Task: estimate the PET-OMAD-S (machine-learned potential) result for K2ScRuO6 (Fm-3m) (remark: without LO-TO splitting).
Answer: maximum zone-center phonon frequency (no LO-TO splitting) 819 1/cm

Q: What does GGA-PBEsol give for ordered SnS0.2Se0.6Te0.2 (R3m) (remark: without LO-TO splitting)?
A: The maximum zone-center phonon frequency (no LO-TO splitting) is 199 1/cm.